Calculated properties

AlAgSe2 (Pna21, orthorhombic) by r²SCAN+rVV10 → D_calc 4.99 g/cm³, formation energy with respect to competing phases -35 meV per atom, crystal binding energy relative to isolated atoms 3.79 eV atom⁻¹ [expt.: AlAgSe2 (chalcopyrite, I-42d): density 5.07 g/cm³ (X-ray)]
YAuTe2 (P-421m) by r²SCAN → D_calc 7.77 g/cm³, formation energy with respect to competing phases 62 meV per atom, crystal binding energy relative to isolated atoms 4.04 eV atom⁻¹
Mg4Ge (P4/nmm, tetragonal) by vdW-DF-cx → D_calc 2.51 g/cm³, total DOS at the Fermi energy 0.314 per eV per atom
InZnHgCuTe4 (I-4, tetragonal) by r²SCAN → D_calc 6.39 g/cm³, formation energy with respect to competing phases 2 meV per atom, crystal binding energy relative to isolated atoms 2.54 eV atom⁻¹
VCu2LiO4 (I-42m, tetragonal) by r²SCAN+U → D_calc 4.58 g/cm³, formation energy with respect to competing phases 10 meV per atom
AgNbO3 (Pmc21) by r²SCAN → D_calc 6.72 g/cm³, crystal binding energy relative to isolated atoms 5.64 eV atom⁻¹ [expt.: AgNbO3 (perovskite type): density 6.782 g/cm³ (X-ray cell volume)]
Cu2Te (P-3m1, trigonal) by r²SCAN+rVV10 → D_calc 7.54 g/cm³, formation energy with respect to competing phases 30 meV per atom, crystal binding energy relative to isolated atoms 3.62 eV atom⁻¹, total DOS at the Fermi energy 0.14 per eV per atom [expt.: Cu2Te (phase not stated): density 7.27 g/cm³, cohesive energy 3.18 eV per atom (heats of formation)]
Bi2Hg4TaF12 (P1) by r²SCAN+rVV10 → D_calc 7.89 g/cm³, formation energy with respect to competing phases 60 meV per atom, crystal binding energy relative to isolated atoms 3.77 eV atom⁻¹, total DOS at the Fermi energy 0.05 per eV per atom